DFT results

Crystal & Symmetry & Theory & Remark & Average DOS within approximately ±0.2 eV of the Fermi level [states/eV per atom] \\
\hline
tetragonal P1 Sb1 Se1 & P4/nmm & rev-vdW-DF2 & doubtful & 0.459 \\
HfTa4CN4 & R3m & DFT (PBEsol) & - & 0.353 \\